Computed values

crystal; symmetry; system; theory; result; experiment
HgIn4P4S; R3m; -; HSE06 hybrid DFT; volume 26 Å³ per atom; -
barium tin nitride (Ba₃SnN); P6₃/mmc, no. 194; (101̄0)-oriented surface; r2SCAN meta-GGA; surface energy 0.4 J/m²; -
SrV2O6; Pnma; (001) surface; r2SCAN meta-GGA; ionization potential 7.2 eV; -
Ta3Ga2; P4/mbm; (310) surface; r2SCAN meta-GGA; work function 4.3 eV; -
titanium niobium carbide (TiNb₂C₂); R3̄m, no. 166; -; r²SCAN+rVV10; calculated band gap 0.0 eV; -
MnAl₂O₄ spinel; -; -; r²SCAN+U+rVV10; "density 4.18 g/cm³; energy above competing phases -27 meV/atom"; density 4.077 g/cm³ (spinel, X-ray density from cell)
intermetallic CaY₅; Cm, no. 8; -; DFT-LDA; "density 4.37 g/cm³; energy above competing phases 42 meV/atom; states at Fermi level 1.87 per eV per atom"; -
wurtzite MgTe; -; (112̄0)-oriented surface; r²SCAN+rVV10; surface energy 0.4 J/m²; -
indium gallium antimonide (In₃GaSb₄); P4̄3m, no. 215; interstitial hydrogen atom (Hᵢ); r²SCAN+rVV10, against HSE06's band edges; "defect's deepest level, from the nearer band edge 0.04 eV; defect's donor level, below the conduction-band bottom 0.04 eV; defect's acceptor level, above the valence-band top 0.35 eV; formation energy of interstitial H⁺ at the valence-band top 1.52 eV"; -
intermetallic Fe₂GaAl; Pmmm, no. 47; (011)-oriented surface; RPBE; "adsorption energy of H by RPBE -0.29 eV; adsorption energy of OH by RPBE -0.45 eV; adsorption energy of H less that of OH by RPBE 0.16 eV"; -
ruthenium boride (RuB₄); Pmmn, no. 59; -; r²SCAN+rVV10; formation energy -0.1 eV per atom; -
Sr16Y7Bi8RhO48; P-1; -; r²SCANh; formation energy -2.6 eV per atom; -
barium palladium oxide (Ba₂PdO₄); I4/mmm, no. 139; -; r2SCAN meta-GGA; shear modulus 53 GPa; -
Cs2Hg3Se4; Ibam; -; r²SCAN+rVV10; "shear modulus 11 GPa; Young's modulus 29 GPa"; -
Rb2TiTeO6; R3; -; HSE06 hybrid DFT; formation energy -1.9 eV per atom; -
Hg3Te2Se; Cc; -; r2SCAN meta-GGA; formation energy -0.2 eV per atom; -
Ca23Ge4TeO32; Amm2; -; r2SCAN meta-GGA; "density 3.66 g/cm³; energy above competing phases 122 meV/atom; cohesive energy 5.44 eV/atom"; -
niobium selenide (Nb₅Se₂); I4/mmm, no. 139; -; rev-vdW-DF2; net magnetic moment 0.0 μB per atom; -
Sc₆As₅Te; C2/m, no. 12; (101̄)-oriented surface; r2SCAN meta-GGA; surface energy 0.7 J/m²; -
CePd2Al2; P4/nmm; -; r2SCAN meta-GGA; formation energy -0.9 eV per atom; -
HfTa2C2; Immm; dilute B solute; r2SCAN meta-GGA; "heat of solution of B on C's site -0.98 eV; heat of solution of B on C's site at saturation 0.53 eV; change of volume by one atom of B on C's site 3.0 Å³"; -
Mg2HgSe3; P-4m2; -; G0W0 with spin-orbit coupling; calculated band gap 1.7 eV; -
Cd₂AuInSe₂S₂; Cm, no. 8; -; r²SCAN+rVV10; "density 5.96 g/cm³; energy above competing phases 116 meV/atom; cohesive energy 3.11 eV/atom"; -
intermetallic LuRu; Pm3̄m, no. 221; (110)-oriented surface; r2SCAN meta-GGA; adsorption energy of F by r2SCAN -2.428 eV; -
Cu2ZnSnSe4; I-42m; -; GGA-PBEsol; "mean surface energy of the equilibrium shape 0.433 J/m²; share of the equilibrium shape on its main form of face 27 %; flatness of the equilibrium shape 1.26; elongation of the equilibrium shape 1; sphericity of the equilibrium shape 0.95; formation energy of a 5 nm particle -0.282 eV per atom"; -
hafnium zirconium nitride (HfZrN); P3m1, no. 156; neutral vacancy on the nitrogen sublattice (V_N), N-rich; r2SCAN meta-GGA; formation energy 4.1 eV; -
CdZn₄Te₄S; Imm2, no. 44; (152)-oriented surface; r²SCAN+rVV10; surface energy 0.5 J/m²; -
intermetallic NbZn₃; I4/mmm, no. 139; -; r2SCAN meta-GGA; "density 7.90 g/cm³; cohesive energy 2.62 eV/atom; states at Fermi level 0.52 per eV per atom"; -
titanium vanadium nitride (Ti₇VN₈); Fm3̄m, no. 225; -; r²SCAN+rVV10; formation energy -1.9 eV per atom; -
praseodymium tantalum oxide (PrTa₃O₉); P2₁/m, no. 11; (102̄)-oriented surface, slab: large; r2SCAN meta-GGA; adsorption energy of NH3 by the try's functional -1.08 eV; -
Pt5Cu6; R-3m; -; r2SCAN meta-GGA; formation energy -0.2 eV per atom; -
K2ZrO3; Pnma; -; an optimally tuned hybrid (PBE-based); "tuned share of exact exchange at short range 27.2 %; spread of the Wannier function that it's tuned on 1.20 Å²"; -